Calculated properties

Calculations on interstitial O near the interface of SiO₂ with the polar 4H-SiC faces, (0001) and (000-1) (7.2 Å into the 4H-SiC from interface 1, the Si face, (0001), of 4H-SiC against SiO2, bonded to 1 C + 2 Si at charge +2, bonded to 4 Si at charge -2) with HSE06 hybrid DFT (remark: one site in one model; this method missed its lab check) yield an isotropic C1̄3 HFC of the atom with the most spin, q = -1 of 117.7 MHz.